r2SCAN meta-GGA predicts that oxygen interstitial defect in amorphous In-Ga-Zn oxide of metal composition In:Ga:Zn = 4:1:1 (at a site where it rests at charge 0 as a peroxide ion, with O bonded to Ga at 1.89 Å, In at 2.26 Å, and O bonded to Zn at 1.98 Å, In at 2.21 Å, Ga at 2.21 Å) (remark: a learned potential made the glass; not checked against measurements, and a related check on crystals missed; a single hole may be bound too weakly; one site in one model; includes a lasting rearrangement of the glass) has a correlation energy U including structural relaxation of 0.51 eV.

TASK gives O_i point defect near the interface of a-Al2O3 on a-InGaZnO4 (5.3 Å into the amorphous InGaZnO4 from interface 2, bonded to 1 Ga + 1 O + 1 Zn at charge +2, bonded to 1 Ga + 2 In at charge -2) (remark: one site in one model; not converged with the cell's size; its depth differs with its charge; the same calculation in HSE06 missed its lab check) a disproportionation energy U_eff for 2 D^q → D^(q+1) + D^(q−1), q = -1 of -0.56 eV.

HISS predicts that nitrogen substituting for oxygen in amorphous InGaZnO4 with a low density of 5.24 g/cm³ (at an O site with original Ga–O bonds of 1.86 and 1.90 Å and Zn–O bonds of 2.03 and 2.27 Å) (remark: a learned potential made the glass; not checked against measurements, and a related check on crystals missed; a single hole may be bound too weakly; one site in one model; includes a lasting rearrangement of the glass) has a correlation energy U including structural relaxation of 0.55 eV.

HSE06 hybrid DFT predicts that N on O's site in amorphous In-Ga oxide (In:Ga = 2:1) (at an O site originally bonded to Ga at 1.81 Å, In at 2.14 Å, In at 2.28 Å) (remark: a learned potential made the glass; not checked against measurements, and a related check on crystals missed; a single hole may be bound too weakly; one site in one model) has a correlation energy U including structural relaxation of 0.65 eV.